Simulation summary

α-cristobalite SiO$_{2}$(101) surface with 4.9 single silanol groups per nm², band of the bend of OH bonded to Hf and Si (one mode per cell) at the reacting site after the step In-O-H* + HfCl4 → In-O-HfCl3* + HCl (earlier: InMe3 binds at O-H and loses Me as CH4, then H2O replaces the grafted group's Me with OH, releasing CH4 (twice)), in-plane cell area of 1.6 nm²; DFT-PBEsol (remark: not checked against measurements; another conformer than in r2SCAN+rVV10; the product may have lower forms; rough, from few k-points); in-plane infrared intensity I$_{x}$ + I$_{y}$ per cell: 89 km/mol
OH-terminated amorphous InGaZnO$_{4}$ (6.9 OH nm⁻²), band of the O-H stretch of OH bonded to Ga and In (one mode per cell) at the reacting site before the step O-H* + WF6 → O-WF5* + HF, in-plane cell area of 1.2 nm²; DFT-PBEsol (remark: not checked against measurements; one small patch, and a learned potential made the glass; rough, from few k-points); in-plane infrared intensity I$_{x}$ + I$_{y}$ per cell: 37 km/mol
otherwise H-covered Si(001)-2×1, band of the Si-H stretch of SiH2 bonded to Cl and Ge (2 modes per cell) at the reacting site after the step SiH2Cl2(g) → SiH2Cl* + Cl* (at neighbouring atoms of two dimers in one row (bare Ge and bare Ge)), 2.4 nm² cell; r2SCAN+rVV10 (remark: not checked against measurements; the product may have lower forms); IR intensity per cell with the field normal to the surface: 20 km/mol
β-Si$_{3}$N$_{4}$(0001) with NH$_{2}$ and NH coverages of 6.0 and 6.0 nm⁻², band of the rock of NH2 bonded to Si (3 modes per cell) at the reacting site before the step N-H* + SiPh(OMe)3 → N-SiPh(OMe)2* + MeOH, in-plane cell area of 1.5 nm²; DFT-PBEsol (remark: not checked against measurements); IR intensity per cell with the field normal to the surface: 1.7 km/mol